Computed values

trigonal NaAgCdSe2 (sodium silver cadmium selenide) (space group P3m1, No. 156), gap: HSE06, wavelength: 589, thickness: 500 by r2SCAN with independent particles and HSE06's gap, at long wavelengths -> long-wavelength refractive index (IPA) 2.57, IPA birefringence Δn(0) in the static limit 0.072